First-principles data

| compound | symmetry | case | theory | remark | result |
|---|---|---|---|---|---|
| amorphous InGaZnO4 with 6.9 OH per nm² | - | band of the symmetric Si-O stretch of O bonded to C and Si (mixed with the O-C stretch of CH2 bonded to C and O; Ga-O stretch of O bonded to Ga and Si; one mode per cell) at the reacting site after the step O-H* + Si(OEt)4 → O-Si(OEt)3* + EtOH, 1.2 nm² cell | rev-vdW-DF2 | such values missed their lab check in r2SCAN+rVV10; one small patch, and a learned potential made the glass; the product may have lower forms | harmonic wavenumber 682 cm⁻¹ |
| AlN(10-10), with one NH2 on each top Al and one H on each top N | - | band of the rock of NH2 bonded to Al (mixed with the wag of NH2 bonded to Al and Hf; the higher in wavenumber of 2 such; 2 modes per cell) at the reacting site before the step N-H* + N-Hf(NH2)3* → (N)2Hf(NH2)2* + NH3 (earlier: HfCl4 binds at N-H and loses Cl as HCl, then NH3 replaces the grafted group's Cl with NH2, releasing HCl (three times)), 0.9 nm² cell | rev-vdW-DF2 | - | intensity-weighted mean harmonic frequency 788 cm⁻¹ |
| bare h-La₂O₃(0001) | - | gain peak (mostly the rock of CH3 bonded to N; the higher in wavenumber of 2 such) in the infrared difference spectrum (after less before, reacting groups only, field normal to the surface, 20 cm-1 line width) of the step SiMe3(NMe2) → SiMe3* + NMe2*, 1.2 nm² cell | r2SCAN+rVV10 | such values missed their lab check in r2SCAN+rVV10; the product may have lower forms | harmonic wavenumber 1191 cm⁻¹ |
| wurtzite ZnO | P63mc | N on O's site next to S on O's site, charge -1, C1 symmetry, local vibrational mode: the 2nd highest of 4 | HSE06 at r2SCAN's lattice | its lab check passed, but had no case like this | harmonic wavenumber 652 cm⁻¹ |
| clean Ru(0001) | - | band of the antisymmetric deformation of CH3 bonded to N (the lower in wavenumber of 2 such; one mode per cell) at the reacting site after the step NMe2* → MeN=CH2* + H* (earlier: NMe2 is adsorbed alone), 1.0 nm² cell | PBEsol | such values missed their lab check in r2SCAN+rVV10; the product may have lower forms | harmonic wavenumber 1348 cm⁻¹ |
| OH-terminated α-cristobalite SiO₂(101) with 4.9 single Si-OH groups per nm² | - | band of the bend of OH bonded to Si (mixed with the Si-O stretch of OH bonded to Si; motion of the slab's own bonds; the higher in wavenumber of 2 such; one mode per cell) at the reacting site before the step O-HfCl3* + glycol → O-HfCl2(OCH2CH2OH)* + HCl (earlier: HfCl4 binds at O-H and loses Cl as HCl), 1.6 nm² cell | rev-vdW-DF2 | such values missed their lab check in r2SCAN+rVV10 | harmonic wavenumber 958 cm⁻¹ |
| bare Al(111) | - | band of the umbrella of CH3 bonded to Si (3 modes per cell) at the reacting site after the step SiMe3(NMe2) → SiMe3* + NMe2*, 1.1 nm² cell | rev-vdW-DF2 | such values missed their lab check in r2SCAN+rVV10; the product may have lower forms | intensity-weighted mean harmonic frequency 1217 cm⁻¹ |
| β-Si3N4(0001) with 6.0 NH2 and 6.0 NH per nm² | - | band of the free N-H stretch of hydrogen-bonded NH2 bonded to Hf and Si (the lower in wavenumber of 2 such; one mode per cell) at the reacting site before the step N-H* + N-Hf(NH2)3* → (N)2Hf(NH2)2* + NH3 (earlier: HfCl4 binds at N-H and loses Cl as HCl, then NH3 replaces the grafted group's Cl with NH2, releasing HCl (three times)), 1.5 nm² cell | rev-vdW-DF2 | such values missed their lab check in r2SCAN+rVV10 | harmonic wavenumber 3365 cm⁻¹ |